We ran the RPA on parting layers (on PBEsol's orbitals, with r2SCAN+rVV10's spacing and relaxation) on zinc phosphorus triselenide (C2/m) and found that its E_exf (RPA) is 15.4 meV/Å².

When LiSnN (P6_3mc) is calculated with the RPA on parting layers (on PBEsol's orbitals, with r2SCAN+rVV10's spacing and relaxation), the E_exf (RPA) is 60.8 meV/Å².